DFT results

Formula, Space group, Functional, Result
WBa₁₆Ge₁₆Si₁₅, R3, r2SCAN, largest atomic moment 1.00 μB; magnetisation 0.00 T; lead of parallel spins over the best other order -7 meV per magnetic atom
Al₇Ga₂₄BiN₃₂, P1, r2SCANh, formation energy -0.8 eV/atom